ordered Sn0.5Ge0.5Se0.25Te0.75, sheet, +1.6% in-plane biaxial strain by rev-vdW-DF2 => directional harmonic mean hole mass ⟨1/mh*⟩⁻¹ 0.155 mₑ, energy relative to the unstrained structure 3.492 meV atom⁻¹, mean in-plane stress (σxx + σyy)/2 (negative in compression) 1.452 N/m
ordered Mg0.375Cd0.125Zn0.5O in Pm, No. 6 by vdW-DF2 => directional harmonic mean hole mass ⟨1/mh*⟩⁻¹ 0.837 mₑ
ordered Mg0.5Zn0.5WO4 in P2, No. 3, uniaxial [001] strain of -1.2% by PBE => directional harmonic mean hole mass ⟨1/mh*⟩⁻¹ 2.288 mₑ
Na2Bi2S3Te in Cm, -0.8% uniaxial strain along [100] by PBEsol+D3 => directional harmonic mean hole mass ⟨1/mh*⟩⁻¹ 0.722 mₑ
TlPbI3 in Pm-3m, No. 221, under an applied pressure of 4 GPa by PBEsol => directional harmonic mean hole mass ⟨1/mh*⟩⁻¹ 0.056 mₑ
LuScSi2O7 in C2, +3.6% biaxial strain in the (100) plane, other dimensions held by r2SCAN => directional harmonic mean hole mass ⟨1/mh*⟩⁻¹ 3.625 mₑ, energy relative to the unstrained structure 31.77 meV atom⁻¹, average in-plane stress (tensile positive) 11.14 GPa
moissanite-6H (SiC), (10-10) biaxial strain, ε = +2% by GFN1-xTB (tight binding) => directional harmonic mean hole mass ⟨1/mh*⟩⁻¹ 0.985 mₑ; vs expt.: unstrained SiC (6H, P63mc): hole mass = 1 m_e (single overall value)
ordered Ge0.5Si0.5O2 in Cc, No. 9, (001) biaxial strain, ε = +0.8% by revPBE (remark: doubtful) => directional harmonic mean hole mass ⟨1/mh*⟩⁻¹ 3.382 mₑ
SnSi5C6 in C2, No. 5, under an applied pressure of 20 GPa by GLLB-SC => directional harmonic mean hole mass ⟨1/mh*⟩⁻¹ 0.619 mₑ
ordered Sr0.5Ca0.5Te in P4/mmm, No. 123 by PBEsol+D3 => directional harmonic mean hole mass ⟨1/mh*⟩⁻¹ 0.298 mₑ, isotropic shear modulus μ (Hill approximation) 27.34 GPa, isotropic Young's modulus in the Voigt–Reuss–Hill (VRH) scheme 68.31 GPa, c11 77.94 GPa, c12 44.12 GPa
Pb2Zn2SeSTe2 in P3m1 by revPBE => directional harmonic mean hole mass ⟨1/mh*⟩⁻¹ 0.496 mₑ
PbZnGeSe4 in I-4, No. 82 by PBEsol => directional harmonic mean hole mass ⟨1/mh*⟩⁻¹ 0.848 mₑ